Crystal; Symmetry; System; Functional; Remark; Result; expt.
Ti3IrSi4; Pm; -; LDA; -; near-Fermi-level density of states (DOS, window half-width ≈ 0.2 eV) 0.545 states/eV per atom; -
ordered ZnTe0.75S0.25; Cm; +1% uniaxial strain parallel to [010]; HSE06@PBE; -; calculated band gap E_g 1.47 eV; -
InGaAl2O6; Cm; -; LDA; -; calculated band gap E_g 2.69 eV; -
Na2SnPbI6; P4/mmm; -; PET-MAD-S 1.6 (machine-learned potential); -; lowest Γ-point phonon frequency excluding acoustic modes (imaginary reported as negative) -89.41 1/cm; -
Hg3S2Se; Imm2; on the lattice of Cd3S2Se; PBEsol; -; "⟨d_NN⟩ 2.539 Å; average distance from the Hg site to its 4 nearest neighbors 2.559 Å"; -
BaSnNCl; R3m; -; PET-MAD-S 1.6 (machine-learned potential); -; ΔE_f -0.95 eV/atom; -
HfTa2ZrSi4; Pmm2; +2% equibiaxial strain in (001); PBEsol; -; near-Fermi-level density of states (DOS, window half-width ≈ 0.2 eV) 0.431 states/eV per atom; -
Nb5C2N3; R-3m; +1% equibiaxial strain in (10-10), other strain components zero; PBE; -; "strain energy per atom 4.411 meV per atom; average in-plane normal stress (+ tensile, − compressive) 6.519 GPa"; -
rock salt AlN; -; -1% equibiaxial strain in (111); HSE06@PBE; -; calculated band gap E_g 6.10 eV; unstrained AlN (phase not stated): band gap = 6.2 eV (extrapolated to 0 K, Varshni fit)
ordered Ge0.75Sn0.25; P-4m2; -; PBE; -; "C33 84.88 GPa; C44 41.64 GPa; Poisson's ratio (Hill) 0.228; Vickers hardness (empirical model) 5.110 GPa; longitudinal sound speed in the polycrystalline material 4.302 km s⁻¹; S-wave velocity of the polycrystalline material 2.552 km s⁻¹"; -
Sn3CO8; C2; -; PBEsol; -; conduction-band effective mass 0.32 m_0; -
Sr2HfTiO6; I4/m; -; PBE; doubtful; hole eff. mass (directional harmonic avg.) 1.913 m_0; -
B2NP; R3m; -; PBEsol; -; C44 179.6 GPa; -
InAlNSb; Pmm2; -; PBEsol; -; bulk modulus K 77 GPa; -
Sb2Sr2CaFe2O8; I4/mmm; -; optB88-vdW; doubtful: it includes the strain energy of another functional's geometry; ΔE_f -2.13 eV/atom; -
AlB2-type MgB2; P6/mmm; -; PBE+D4; -; "density of states at the Fermi level 0.233 states/eV per atom; mean magnitude of the group velocity on the Fermi surface 8.370 10⁵ m/s"; -